At the GGA-PBE level, SrCaMoWO8 (No. 82) (under biaxial strain of +1% in the (001) plane) shows an a-axis length of 5.457 Å, a c-axis length of 11.74 Å, a density of 5.089 g/cm^3, a nearest-neighbor distance averaged over all atoms of 1.922 Å, a shortest Sr–neighbor distance in the first coordination shell of 2.574 Å and a maximum first-shell Sr–neighbour separation r_max of 2.646 Å.

According to SevenNet-l3i5 (machine-learned potential), PtCoSi4 (No. 123) has a second-order elastic constant C44 of 40.43 GPa.

At the HSE level, NaAuBr3 (No. 12) ([001], [010] shear strain component = +3.38%) (remark: doubtful: the step to a band edge, which was taken from another method's bands, may not hold here) shows a calculated band gap Eg of 0.8 eV.

At the GGA-PBEsol level, BaZnF4 (No. 36) (under uniaxial strain of +1% in the [100] direction, other dimensions fixed) shows a static dielectric constant ε0 of 14.

According to GGA-PBE, NbWCo6 (P-6m2) has an average DOS within approximately ±0.2 eV of the Fermi level of 0.811 states/eV per atom, a spin polarization near the Fermi level of 5.38 % and a maximum atom-resolved spin moment of 0.440 μB.

According to PET-OMAD-S (machine-learned potential), NbSiC2 (No. 156) (P3m1 ordering, 12% unlike pairs) has an average volume per atom of 12 Å3/atom.

According to GGA-PBEsol, GaAlO3 (No. 8) (+3% axial strain in the [001] direction) has an average volume per atom of 10 Å3/atom.

According to DFT-LDA, SiBr4 (No. 14) has a direction-averaged hole mass mh (harmonic mean) of 2.882 m_e.

According to HSE06@PBE, GeSnO2 (P4mm) has a calculated direct band gap of 2.612 eV.

According to SevenNet-0 (machine-learned potential), HfGeO4 (P-421m) has an isotropic shear modulus μ (Hill approximation) of 100.2 GPa, an E_Hill of 257.1 GPa, a second-order elastic constant C11 of 255.7 GPa, a second-order elastic constant C12 of 150.4 GPa, a second-order elastic constant C13 of 144.9 GPa and a second-order elastic constant C33 of 426.1 GPa.

According to GGA-PBEsol, Ga3AlSe6 (No. 146) has a B0 of 75 GPa.

At the PET-OMat-S (machine-learned potential) level, AlGaN2 (No. 26) shows an average volume per atom of 11 Å3/atom.

At the GFN1-xTB (tight binding) level, WSeS (No. 164) (+2.4% axial strain in the [1-100] direction) shows a conduction-band effective mass of 0.55 m_e.

According to SevenNet-0 (machine-learned potential), HfCo2PdSi4 (No. 6) (-2.25% (010) biaxial strain, out-of-plane dimension fixed) has a strain energy per atom of 15.05 meV per atom and a ⟨σ∥⟩ (tension positive) of -8.088 GPa.

At the r²SCAN level, SnGe2Te3 (Cm) shows a calculated direct band gap of 0.480 eV.

According to GGA-PBE, SnCSi2O8 (C2) (+3% biaxial strain in the (010) plane, other dimensions held) has a strain energy per atom of 4.976 meV per atom and a ⟨σ∥⟩ (tension positive) of 2.378 GPa.